Calculated properties

According to DFT (PBE), GaAlAsSb (R3m) (+1.6% biaxial strain in the (0001) plane) has a unit cell dimension a of 4.314 angstrom, a c lattice constant of 20.61 angstrom, a crystallographic density Dx of 4.399 g/cm³, an average distance from each atom to its closest neighbor of 2.559 angstrom, a shortest Sb–neighbor distance in the first coordination shell of 2.662 angstrom and a maximum first-shell Sb–neighbour separation r_max of 2.690 angstrom.